Crystal & System & Method & Remark & Result \\
\hline
clean W(110) & reaction SiMe2Cl2 → SiC2H6* + Cl* + Cl* (SiMe2Cl2 = dichlorodimethylsilane), 10 Pa gas pressure, 1.13 nm² cell & transition-state theory on r2SCAN+rVV10 & this method missed its lab check on sticking probabilities; with estimated vibrations & log10 of the site-normalized net reaction rate in s⁻¹ at 150 °C, with competing channels neglected 4.1; log10 of the site-normalized net reaction rate in s⁻¹ at 250 °C, with competing channels neglected 3.5; log10 of the site-normalized net reaction rate in s⁻¹ at 350 °C, with competing channels neglected 3.0; log10 of the site-normalized net reaction rate in s⁻¹ at 450 °C, with competing channels neglected 2.6 \\
amorphous SiO$_2$ with 4.1 OH/nm² & reaction O-H* + Mo(cht)(CO)3 → O-Mo(CO)3(cht·H)* (Mo(cht)(CO)3 = tricarbonyl(cycloheptatriene)molybdenum) at a full inhibitor layer of bis(dimethylamino)dimethylsilane (bound by SiMe2(NMe2)2 + H* → SiC4H12N* + C2H7N; 2.1 per nm²), 10 Pa gas pressure, 1.45 nm² cell & transition-state theory on ωB97M-V//r2SCAN+rVV10 & not checked against measurements; one patch of a glass that a learned potential made; the product can fall back, so it assumes a further step that takes 1 s; the slab has a lower form; with estimated vibrations & log10 of the site-normalized net reaction rate in s⁻¹ at 150 °C, with competing channels neglected -15.5; log10 of the site-normalized net reaction rate in s⁻¹ at 250 °C, with competing channels neglected -15.2; log10 of the site-normalized net reaction rate in s⁻¹ at 350 °C, with competing channels neglected -15.0 \\
amorphous Si3N4 with 4.3 NH2 and 4.3 NH per nm² & reaction Ru(C6H6)(chd) → Ru(C6H6)* + chd (Ru(C6H6)(chd) = (benzene)(1,3-cyclohexadiene)ruthenium) at a full inhibitor layer of acetylacetone (enol) (bound by Hacac + NH2* → C5H7O2* + NH3; 3.4 per nm²), 1.16 nm² cell, gas at 10 Pa & transition-state theory on rev-vdW-DF2//r2SCAN+rVV10 & not checked against measurements; a structure isn't fully relaxed; from a constrained structure, not a true saddle; its edge-sharing tetrahedra may be unusually reactive; one patch of a glass that a learned potential made; other bonds change too; the final products' energy is unknown; the slab has a lower form; with estimated vibrations & log10 of the site-normalized net reaction rate in s⁻¹ at 150 °C, with competing channels neglected -82.3; log10 of the site-normalized net reaction rate in s⁻¹ at 250 °C, with competing channels neglected -66.7; log10 of the site-normalized net reaction rate in s⁻¹ at 350 °C, with competing channels neglected -56.1 \\
clean Ru(0001) & reaction [C2H3O2]* + AlMe3 → Me* + [C2H3O2]AlMe2* (AlMe3 = trimethylaluminium) at a full inhibitor layer of acetic acid (bound by AcOH → C2H3O2* + ½ H2; 7.6 per nm²), 10 Pa gas pressure, 1.57 nm² cell & transition-state theory on r2SCAN+rVV10 & not checked against measurements; a chelated product may be lower; the product can fall back, so it assumes a further step that takes 1 s; with estimated vibrations & log10 of the site-normalized net reaction rate in s⁻¹ at 150 °C, with competing channels neglected -9.7; log10 of the site-normalized net reaction rate in s⁻¹ at 250 °C, with competing channels neglected -8.1; log10 of the site-normalized net reaction rate in s⁻¹ at 350 °C, with competing channels neglected -7.9 \\